CCSD(T)//ωB97X-D3(BJ) run on gaseous Ir(CO)(N2), name: carbonyl(dinitrogen)iridium (remark: not checked against measurements; includes a large, rough spin-orbit shift) finished: vertical electron affinity = 1.31 eV, adiabatic electron affinity = 1.64 eV, anion vertical detachment energy = 2.10 eV
HSE06 hybrid DFT run on wurtzite AlN with Ca on 4.17% of the cation sites and Ge on 4.17% of the cation sites, stress-free, one quasi-random Al44Ca2Ge2N48 cell, single domain (remark: not checked against measurements) finished: elastic constant C11 = 379 GPa, elastic constant C12 = 137 GPa, elastic constant C13 = 111 GPa, elastic constant C33 = 357 GPa, elastic constant C44 = 113 GPa
r2SCAN + spin-orbit coupling run on fcc barium, at the r2SCAN equilibrium geometry (remark: the lattice has imaginary phonons at 295 K in one or more functionals) finished: mean Fermi velocity = 2.92 ×10⁵ m/s
DFT (PBEsol) run on La-substituted wurtzite Al0.75Sc0.25N (16.7% cation-site substitution), (0001)-oriented film at 0% biaxial strain, single Al28Sc12La8N48 special quasirandom structure, monodomain (remark: not checked against measurements) finished: elastic constant C11 = 210 GPa, elastic constant C12 = 127 GPa, elastic constant C13 = 114 GPa, elastic constant C33 = 195 GPa, elastic constant C44 = 61 GPa
RPBE//rev-vdW-DF2 run on NH3 adsorbed on the Si-terminated NbSi2(10-12) surface (remark: the same calculation in rev-vdW-DF2 missed its lab check on binding energies) finished: harmonic free energy of adsorption at 10 Pa (200 °C) = 0.72 eV, harmonic free energy of adsorption at 10 Pa (300 °C) = 0.95 eV, harmonic free energy of adsorption at 10 Pa (400 °C) = 1.17 eV
LAK on r2SCAN geometries run on InGaZnO4 (amorphous), O atom (bonded to 2 In and 2 Zn; 3.34 Å from the defect) at an O vacancy (charge +2; the missing O was bonded to 1 In, 1 Ga and 1 Zn; nearest metals In at 1.7 Å, Zn at 2.1 Å, Zn at 3.0 Å, Ga at 3.1 Å and Ga at 3.4 Å) (remark: such values missed their lab check; a learned potential made the glass; includes a lasting rearrangement of the glass) finished: quadrupole coupling C_Q of ¹⁷O = 3.05 MHz
DD-PBE0 on r2SCAN geometries run on interstitial Cu in PSG, P/Si = 0.125, defect charge 0, energetically preferred site of each cell, arithmetic mean over cells (remark: not checked against measurements; the glass is a bond-switching model) finished: solution energy (against a free Cu atom) = -0.15 eV
r2SCAN-D4//PBE0-D3(BJ) run on gas-phase reaction Cu(hfac)(PH3) → Cu(hfac) + PH3, hfac: hexafluoroacetylacetonato (remark: this method missed its lab check) finished: bond dissociation enthalpy at 298 K = 174.7 kJ/mol
RPBE on rescaled r2SCAN geometries run on Ti2N (space group P42/mnm), H trapped at a vacancy of N, H next to 6 Ti, including the vacancy's formation, H taken from H2 gas, removed N referred to the pure element (remark: not checked against measurements) finished: solution energy (without zero-point energy) = 3.13 eV, solution energy (with zero-point energy from r2SCAN) = 3.16 eV
r2SCAN + transition-state theory with r2SCAN vibrations run on Al3Lu (space group Pm-3m, #221), off-stoichiometric, +0.2 at.% Al (remark: this method missed its lab check on diffusion in compounds; a lower path may exist) finished: Arrhenius activation energy at 300 °C of the net-transport (not tracer) diffusivity of Lu = 3.72 eV, log10 of the net-transport (not tracer) diffusivity of Lu in cm²/s at 100 °C = -51.7, log10 of the net-transport (not tracer) diffusivity of Lu in cm²/s at 300 °C = -34.2, log10 of the net-transport (not tracer) diffusivity of Lu in cm²/s at 400 °C = -29.3, prefactor of the net-transport (not tracer) diffusivity of Lu = 0.04 cm²/s, activation volume of the net-transport (not tracer) diffusivity of Lu = 1.60 atomic volumes
PBEsol (partly with r2SCAN force constants) + T-matrix and Boltzmann transport run on zinc-blende GaP (space group F-43m), As on Ga's site, charge +2, no free-carrier scattering, 1e20 defects/cm³ (remark: the same calculation in r2SCAN missed its lab check on dopants that give free carriers) finished: lattice thermal conductivity at 300 K (with only the defect's mass change) = 95.8 W/(m K)
r2SCAN meta-GGA run on silicon (space group Fd-3m, #227), under equibiaxial tensile strain in the (100) plane, relaxed along the normal finished: strain energy (at 0.8% biaxial strain) = 1.5 meV/atom, strain energy (at 2% biaxial strain) = 9.0 meV/atom, strain energy (at 4% biaxial strain) = 34.6 meV/atom, strain energy (at 6% biaxial strain) = 74.8 meV/atom, strain energy (at 8% biaxial strain) = 127.4 meV/atom, strain energy (at 10% biaxial strain) = 190.2 meV/atom
ωB97M-V//ωB97X-D3(BJ) run on the gas-phase dissociative ionization e⁻ + Ir(PMe3) → Ir⁺ + PMe3 + 2 e⁻ (remark: not checked against measurements; a ground state's spin is unsure) finished: thermochemical threshold energy at 0 K = 11.40 eV
r2SCAN+rVV10 run on anatase TiO2 co-doped with 2 Ga and 2 Ta on Ti sites per 8 formula units, most stable ordering identified (C2/m), optimized at zero stress (remark: not checked against measurements) finished: shortest lattice constant = 3.778 Å, middle lattice constant = 3.797 Å, longest lattice constant = 9.773 Å, volume per formula unit = 35.04 Å³, largest displacement from an ideal site = 0.08 Å
dielectric-dependent r2SCAN hybrid on r2SCAN geometries run on GaAs (space group F-43m), C on As's site at the Ga core of the 90° Shockley partial, Burgers vector 1/6⟨112⟩, line along ⟨110⟩, glide plane (111), core structure: glide set, with the double-period reconstruction, one defect per 16.0 Å of line (remark: the same calculation in r2SCAN missed its lab check in Si; the core shifts or is rebuilt, so it depends on the defects' spacing; includes the potential of a charged line, which depends on the cell) finished: binding energy to the dislocation (positive if they attract, Fermi level at mid-gap, charge +1 at the core and -1 in the bulk) = 0.33 eV
r2SCAN + a Boltzmann size-effect model run on ScNi2Si2 (space group I4/mmm, #139), monocrystalline, zero surface specularity, mean over crystallographic orientations (remark: not checked against measurements; its bulk resistivity comes from a calculation that missed its lab check) finished: square-wire resistivity at 295 K (5 nm wide) = 37.4 μΩ cm, square-wire resistivity at 295 K (10 nm wide) = 27.3 μΩ cm, square-wire resistivity at 295 K (20 nm wide) = 22.2 μΩ cm, square-wire resistivity at 295 K (50 nm wide) = 19.2 μΩ cm
HSE06 (relaxed in HSE06) + transition-state theory with r2SCAN prefactors run on O-vacancy defect in a-In-Ga-Zn-O of metal composition In:Ga:Zn = 5:1:3 (atomic), 168-atom supercell, sample 2 (remark: a learned potential made the glass; not checked against measurements; the highest saddle's energy is only estimated; corrected for the glass's own relaxation) finished: activation energy of the defect's diffusivity (charge +2, 100 to 400 °C) = 1.17 eV, log10 of the diffusivity's Arrhenius prefactor in cm²/s (charge +2, 100 to 400 °C) = -2.1
r2SCAN+rVV10 run on amorphous SiO2 surface with 4.1 OH nm⁻², etch step (*O)2SiF2 + HF(g) → (*O)SiF3 + *OH (HF breaking the Si-O back bond), initial bond lengths at one Si site: Si–F 1.58 and 1.58 Å, Si–O 1.59 and 1.61 Å, cell area 1.45 nm² (remark: this method missed its lab check on barriers; one patch of a glass that a learned potential made; one site of one small amorphous model; the surface is metastable, as it has a lower form) finished: activation barrier (from the adsorbed state) = 0.81 eV, transition-state energy (relative to the separated reactants) = 0.42 eV, reverse barrier = 0.75 eV, overall barrier (largest rise from any state to a later one) = 0.81 eV
ωB97M-V//ωB97X-D3(BJ) run on gaseous LaCl2(SH), name: dichloro(sulfanyl)lanthanum finished: La 5d share of the extra electron's orbital in the relaxed anion = 46 %, La 6s share of the extra electron's orbital in the relaxed anion = 42 %, share of the extra electron's orbital in the relaxed anion that lies outside the free atoms' occupied shells = 12 %, root-mean-square radius of the extra electron's orbital in the relaxed anion = 2.4 Å
r2SCAN on HSE06 geometries run on 4H-SiC (space group P63mc), P on Si's site next to interstitial O, 4H polytype, charge 0, spin 1/2, on the hexagonal site of Si, about Cs symmetry, nucleus: Si with 4 C at 1.84 to 1.88 Å, 2.75 Å from the atom with the most spin (remark: this charge is never the stable one) finished: net spin on the atom (in its Voronoi cell) = 0.024 electrons
CCSD(T)//PBE0-D3(BJ) run on gas-phase reaction BBr3 + HF → BFBr2 + HBr (remark: not checked against measurements; the barrier from the reactants' complex may be much higher) finished: activation enthalpy at 298 K (one step, from separated reactants) = 63.2 kJ/mol
scalar-relativistic LDA run on selenium–cadmium neutral-atom pair in isolation, lowest state found, referenced to the free atoms (remark: not checked against measurements) finished: interaction energy (0.7 Å apart) = 783.7 eV, interaction energy (0.8 Å apart) = 481.2 eV, interaction energy (0.9 Å apart) = 293.4 eV, interaction energy (1 Å apart) = 178.7 eV, interaction energy (1.1 Å apart) = 110.3 eV, interaction energy (1.2 Å apart) = 69.01 eV
harmonic transition-state theory on rev-vdW-DF2 run on the reaction Ru(dmbd)(CO)3* → Ru(CH3C(CH)C(CH2)CH3)(CO)3* + H* on Ru(0001) precovered with 7.5 NH per nm², 1.59 nm² cell, dmbd: 2,3-dimethylbutadiene (remark: this method missed its lab check on clean surfaces' barriers; may be too fast, as any rise to the separated fragments isn't counted) finished: log10 of the forward rate constant in s⁻¹ (200 °C) = 4.3, log10 of the forward rate constant in s⁻¹ (300 °C) = 6.0, log10 of the forward rate constant in s⁻¹ (400 °C) = 7.2, log10 of the reaction probability per collision from the gas (300 °C, if the layer doesn't block it) = 0.0
DFT (PBEsol) run on Li and Ti co-doped wurtzite GaN (2.08% and 4.17% of cation sites, respectively), cell and ions relaxed to zero stress, single Ga45Ti2LiN48 SQS cell (remark: not checked against measurements) finished: static permittivity perpendicular to c (at fixed strain) = 10.57, static permittivity along c (at fixed strain) = 11.90
optB86b-vdW on r2SCAN geometries run on zirconium carbide (space group Fm-3m, #225), vacancy-mediated Cu diffusion, C-substitutional, in a pair with V_C, rich limits at Δμ_i = 0 or zero vacancy formation energy, whichever is reached first, without other compounds (remark: the same calculation in r2SCAN missed its lab check; diffusion in real samples may be far faster) finished: activation energy of diffusion with equilibrium vacancies (Zr-rich) = 2.94 eV, activation energy of diffusion with equilibrium vacancies (C-rich) = 4.13 eV
TASK run on oxygen vacancy near the a-HfO2/a-InGaZn4O7 interface, layer: amorphous HfO2, distance from interface 1: 5.4 Å, bonded atoms: 3 Hf (remark: one site in one model; shallow levels aren't counted; the defect moves or rebonds away from this site; a lower structure may be missing) finished: stable charge across the gap of amorphous InGaZn4O7 = 2 e
HSE06 hybrid DFT run on HZO (space group Pc, #7), N_O defect, polar orthorhombic phase, Hf and Zr in alternate (001) planes, charge +2, spin 1/2, on the O site with 2 Hf and 1 Zr at a mean 2.11 Å, about C1 symmetry, nucleus: N with 1 O at 1.38 Å, 1 Hf at 2.10 Å and 1 Zr at 2.22 Å, part of the defect and with the most spin finished: net p spin on the atom (in its PAW sphere) = 0.506 electrons
HSE06 ΔSCF on r2SCAN geometries run on amorphous indium gallium zinc oxide with an atomic ratio of In:Ga:Zn = 2:2:1, O atom (neighbours Ga at 1.86 Å (which has 5 O), Ga at 1.88 Å (4 O), Zn at 2.13 Å (5 O)), defect-free, melt-quenched sample 2 (remark: not checked against measurements; a learned potential made the glass) finished: core-level O 1s binding-energy shift (relative to its element's mean in the defect-free film) = -0.62 eV
r2SCAN+rVV10 run on reconstructed, F-bearing fluorinated monoclinic ZrO2(-111) surface with 1.5 HF adsorbed per nm², cell area 1.33 nm² finished: mean Bader charge (added H bonded to 1 O) = 0.65 e, mean H-O bond length (added H bonded to 1 O) = 0.976 Å
DFT-LDA run on TiO2 (anatase, 16 f.u. cell, 1 Zr in place of Ti), unstressed P-4m2 structure, a ≤ b in the ideal anatase setting (remark: the same calculation in PBEsol on the r2SCAN+rVV10 structure missed its lab check) finished: optical permittivity along a = 6.73, optical permittivity along b = 6.73, optical permittivity along c = 6.12
RPBE on rescaled r2SCAN geometries run on titanium trialuminide (space group I4/mmm, #139), bound H–vacancy pair, with the vacancy on the Al site,, most favorable of the nonequivalent Al sites, H surrounded by 2 Ti and 2 Al, counting the cost of creating the vacancy, chemical potentials of H from gaseous H2 and of Al from its elemental phase (remark: not checked against measurements) finished: solution energy (without zero-point energy) = 2.11 eV, solution energy (with zero-point energy from r2SCAN) = 2.11 eV
r2SCAN+rVV10 run on clean RuAl(110), Cl atom (in Cl3W; bonded to W; one of 2 alike) of reacted WCl5 (split into Cl3W (on Al and Ru) and 2 × Cl (on Al and Ru)), θ = 1.00 nm⁻² (remark: other products may be lower) finished: bond length Cl-W = 2.27 Å, height above the adsorbate-free surface's top heavy atom = 3.3 Å